First-principles data

NbTiN₂ [P4/mmm], -1.6% (001) biaxial strain; DFT-PBEsol; cell length a: 2.999 angstrom; unit-cell edge length c: 4.318 angstrom; crystallographic density D_x: 7.218 g cm⁻³; mean distance to the closest neighbouring atom: 2.120 angstrom; minimum first-shell distance around N: 2.120 angstrom; longest N bond length in the first coordination shell: 2.159 angstrom
Mn2CoCuGe2 [P-6m2]; DFT-PBEsol; enthalpy of formation: -0.09 eV/atom
GaIn₂P₃ [Imm2], +1.5% [100] uniaxial strain; DFT (LDA); volume: 23.1 Å³ per atom
AlMn₂LuAs [I4mm]; DFT-PBEsol; enthalpy of formation: -0.43 eV/atom
Ruddlesden-Popper MnSr₂O₄; DFT-HSE06 (remark: not the ground state); largest local spin magnetic moment μ_spin: 2.551 Bohr magnetons; vs experimental value: ordered moment 2.42 μB (K2NiF4 type, for Mn, along c, neutron diffraction)
GeTi2C2Sn [P3m1]; DFT (LDA); volume: 16.0 Å³ per atom
AlGa₂As₃ [P3m1]; GW (G0W0 from PBE); calculated bandgap energy: 1.20 eV
Cr2HfCN2 [P3m1]; DFT-PBE; net spin moment: 0.66 μ_B/atom
ZrNbGe₂O₈ [P4̄m2]; MACE-MPA-0 (machine-learned potential); volume: 10.9 Å³ per atom
alpha-iron; DFT-PBE; elastic stiffness constant C12: 151.5 GPa; elastic stiffness constant C44: 111.4 GPa; largest local spin magnetic moment μ_spin: 2.207 Bohr magnetons; Poisson's ratio (Hill): 0.301; polycrystalline longitudinal elastic wave velocity v_l: 6.197 km/s; polycrystalline shear wave velocity: 3.304 km/s; vs experimental value: C12 146 GPa (single crystal, derived from measured Young's and shear moduli), C44 116 GPa (α, 298 K), ordered moment 2.2 μB (for Fe, polarized neutron diffraction), Poisson's ratio 0.28 (welded), longitudinal speed of sound 5957 m/s (293 K, soft iron), transverse speed of sound 3.2 km/s (isotropic average)
IrAl2 [P4/mmm]; DFT-PBE; volume: 17.2 Å³ per atom
ordered Rb₀.₅Li₀.₅TaO₃ [R32], under an applied pressure of 5 GPa; PBE0@PBE; calculated minimum direct band gap: 4.952 eV
rock-salt zirconium carbide; DFT-r2SCAN; enthalpy of formation: -1.07 eV/atom; vs experimental value: formation enthalpy -196.6 kJ/mol (B1, 298 K)
CuAgRbBr₄ [P4₂/mmc], -2% (100) biaxial strain; DFT-PBEsol; unit-cell edge length c: 9.260 angstrom; crystallographic density D_x: 4.093 g cm⁻³; mean distance to the closest neighbouring atom: 2.585 angstrom; minimum first-shell distance around Br: 2.413 angstrom; longest Br bond length in the first coordination shell: 2.615 angstrom; lattice strain perpendicular to the (100) planes: 1.500 %
BaNCTeCl [P2₁/m]; DFT-PBE; volume: 28.5 Å³ per atom
I, sheet; DFT-HSE06 (remark: doubtful: this k-mesh is coarse for a metal); electron work function: 5.39 eV
titanium dioxide [P4₂/nmc], at the lattice parameters of ZrO₂; PBE+U; electron effective mass: 0.82 mₑ; vs experimental value: unstrained TiO2 (anatase, I41/amd): electron mass 1 m_e (approximate)
AlPtMo₃Nb₃ [R3]; DFT-PBE; volume: 16.4 Å³ per atom
ordered GeSn₁.₅Si₀.₅N₄ [Pm], (100) in-plane biaxial strain of +1.5%, no out-of-plane cell relaxation; DFT-r2SCAN (remark: doubtful); hole conductivity effective mass (directional harmonic mean): 2.166 mₑ
thortveitite-type manganese pyrophosphate [C2/m]; DFT-HSE06; largest local spin magnetic moment μ_spin: 4.597 Bohr magnetons
NbTaC [P3m1]; DFT (LDA); average DOS within approximately ±0.2 eV of the Fermi level: 0.327 states/eV per atom
BaSrCuO3 [Imm2]; DFT (LDA); average DOS within approximately ±0.2 eV of the Fermi level: 0.119 states/eV per atom
AlCu₃ [P4/mmm]; DFT-PBEsol; wavenumber of the lowest-lying optical phonon at the Brillouin zone centre (negative if imaginary): 165.1 cm-1
ordered Ba₀.₅Sr₀.₅HfO₃ [Pmm2], +1% (100) biaxial strain; DFT-PBE; calculated bandgap energy: 3.67 eV
ordered Sc₀.₈In₀.₂N [R3̄m], +1.6% (0001) biaxial strain; PET-MAD-S 1.6+D3(BJ) (machine-learned potential); energy difference ΔE with respect to the unstrained lattice: 8.431 meV atom⁻¹; mean biaxial stress (tension positive): 7.191 GPa
ordered Si₂.₅Ge₀.₅N₄ [Pm], +3% (001) biaxial strain; PET-OMat-S (machine-learned potential); energy difference ΔE with respect to the unstrained lattice: 25.02 meV atom⁻¹; mean biaxial stress (tension positive): 11.75 GPa
zinc tantalate [P4₂/mnm]; PET-OMat-S (machine-learned potential); B_0: 182 GPa
Hf₃TaSe₂Te₆ [P3m1]; DFT (LDA); average DOS within approximately ±0.4 eV of the Fermi level: 0.526 states/eV per atom
ZnAg [P4/mmm], initial structure: P4/mmm; WC; average DOS within approximately ±0.2 eV of the Fermi level: 0.243 states/eV per atom; ⟨v_F⟩: 14.33 10⁵ m/s
Y5InN6 [C2/m]; PET-MAD-S 1.6 (machine-learned potential); volume: 14.4 Å³ per atom
ordered GaP₀.₂₅As₀.₃₇₅Sb₀.₃₇₅ [P3m1]; MACE-MPA-0 (machine-learned potential); wavenumber of the lowest-lying optical phonon at the Brillouin zone centre (negative if imaginary): 24.99 cm-1
ordered Ca₀.₅Sr₀.₅SnSe₃ [Imm2]; DFT-PBEsol; enthalpy of formation: -0.85 eV/atom